Simulation summary

r2SCAN ΔSCF on r2SCAN+rVV10 geometries predicts that a surface Zn atom (bonded to 3 O, and to F of the adsorbate; 1.5 Å below the adsorbate-free surface's top heavy atom) beside intact adsorbed BF3 on hydroxylated w-ZnO(0001) with a bridging OH coverage of 5.6 nm⁻² (areal coverage of 0.92 per square nanometer) (remark: its lab check passed, but had no case like this; the slab has an unscreened polarization field; a bond of the surface opens) has a ΔBE_final(Zn 2p3/2) vs. substrate peak of 0.26 eV.